{"formula": "NbTa2TiO8", "sg": "P-1", "xc": "MACE-MPA-0 (machine-learned potential)", "remark": "doubtful: the cell and its end members may not have kept one structure", "energy of mixing from NbTi3O8 and NbTa3O8 in the C2/m structure [meV/atom]": -24.21}